{"compound": "alpha-aluminum oxide", "system": "pair made of O-site F and O-site C, energetically preferred configuration in each charge state", "method": "hybrid DFT (HSE06)", "remark": "the spin is unsure; the supercell may bias an open shell's anisotropy; not checked against measurements", "change in formation energy at a hydrostatic volume change of -1.5% (charge +1, Fermi level at the valence band top) [meV]": 169, "change in formation energy at a hydrostatic volume change of +1.5% (charge +1, Fermi level at the valence band top) [meV]": -168, "change in formation energy at -2% biaxial strain in the (001) plane (charge +1, Fermi level at the valence band top) [meV]": 311, "change in formation energy at +2% biaxial strain in the (001) plane (charge +1, Fermi level at the valence band top) [meV]": -148, "change in formation energy at -1% strain under uniaxial stress along [100] in the most favourable orientation (charge +1, Fermi level at the valence band top) [meV]": 55, "change in formation energy at +1% strain under uniaxial stress along [100] in the most favourable orientation (charge +1, Fermi level at the valence band top) [meV]": -28}
{"compound": "alpha-gallium(III) nitride", "system": "pair made of Ga-site Fe and Ga-site Cd, energetically preferred configuration in each charge state", "method": "hybrid DFT (HSE06)", "remark": "the spin is unsure; not checked against measurements", "change in formation energy at a hydrostatic volume change of -1.5% (charge +1, Fermi level at the valence band top) [meV]": 156, "change in formation energy at a hydrostatic volume change of +1.5% (charge +1, Fermi level at the valence band top) [meV]": -156, "change in formation energy at +2% biaxial strain in the (001) plane (charge +1, Fermi level at the valence band top) [meV]": -300, "change in formation energy at -1% strain under uniaxial stress along [100] in the most favourable orientation (charge +1, Fermi level at the valence band top) [meV]": 76, "change in formation energy at +1% strain under uniaxial stress along [100] in the most favourable orientation (charge +1, Fermi level at the valence band top) [meV]": -50}
{"compound": "4H-silicon carbide", "system": "pair made of a C interstitial and Si-site As, energetically preferred configuration in each charge state", "method": "hybrid DFT (HSE06)", "remark": "not checked against measurements", "change in formation energy at a hydrostatic volume change of -1.5% (charge -1, Fermi level at the valence band top) [meV]": 313, "change in formation energy at a hydrostatic volume change of +1.5% (charge -1, Fermi level at the valence band top) [meV]": -306, "change in formation energy at -2% biaxial strain in the (001) plane (charge -1, Fermi level at the valence band top) [meV]": 842, "change in formation energy at +2% biaxial strain in the (001) plane (charge -1, Fermi level at the valence band top) [meV]": -1059, "change in formation energy at -1% strain under uniaxial stress along [100] in the most favourable orientation (charge -1, Fermi level at the valence band top) [meV]": -57, "change in formation energy at +1% strain under uniaxial stress along [100] in the most favourable orientation (charge -1, Fermi level at the valence band top) [meV]": -318}
{"compound": "zinc-blende GaAs", "space_group": "F-43m", "system": "As on Ga's site next to Cu on Ga's site, in its lowest form at each charge", "method": "hybrid DFT (HSE06)", "change in formation energy at a hydrostatic volume change of -1.5% (charge +1, Fermi level at the valence band top) [meV]": -8, "change in formation energy at a hydrostatic volume change of +1.5% (charge +1, Fermi level at the valence band top) [meV]": 6, "change in formation energy at -2% biaxial strain in the (001) plane in the most favourable orientation (charge +1, Fermi level at the valence band top) [meV]": -15, "change in formation energy at -1% strain under uniaxial stress along [110] in the most favourable orientation (charge +1, Fermi level at the valence band top) [meV]": 3, "change in formation energy at +1% strain under uniaxial stress along [110] in the most favourable orientation (charge +1, Fermi level at the valence band top) [meV]": 18}
{"compound": "monoclinic hafnia", "system": "pair made of Hf-site Ta and Hf-site Lu, energetically preferred configuration in each charge state", "method": "hybrid DFT (HSE06)", "remark": "the supercell may bias an open shell's anisotropy; not checked against measurements", "change in formation energy at a hydrostatic volume change of -1.5% (charge -1, Fermi level at the valence band top) [meV]": 77, "change in formation energy at a hydrostatic volume change of +1.5% (charge -1, Fermi level at the valence band top) [meV]": -62, "change in formation energy at -2% biaxial strain in the (001) plane (charge -1, Fermi level at the valence band top) [meV]": 185, "change in formation energy at +2% biaxial strain in the (001) plane (charge -1, Fermi level at the valence band top) [meV]": -161, "change in formation energy at -1% strain under uniaxial stress along [100] (charge -1, Fermi level at the valence band top) [meV]": 62, "change in formation energy at +1% strain under uniaxial stress along [100] (charge -1, Fermi level at the valence band top) [meV]": -63}
{"compound": "hexagonal germania", "system": "pair made of Ge-site Y and O-site F, energetically preferred configuration in each charge state", "method": "hybrid DFT (HSE06)", "remark": "not checked against measurements", "change in formation energy at a hydrostatic volume change of -1.5% (charge -2, Fermi level at the valence band top) [meV]": 98, "change in formation energy at a hydrostatic volume change of +1.5% (charge -2, Fermi level at the valence band top) [meV]": -101, "change in formation energy at -2% biaxial strain in the (001) plane (charge -2, Fermi level at the valence band top) [meV]": 178, "change in formation energy at +2% biaxial strain in the (001) plane (charge -2, Fermi level at the valence band top) [meV]": -249, "change in formation energy at -1% strain under uniaxial stress along [100] in the most favourable orientation (charge -2, Fermi level at the valence band top) [meV]": 8, "change in formation energy at +1% strain under uniaxial stress along [100] in the most favourable orientation (charge -2, Fermi level at the valence band top) [meV]": -84}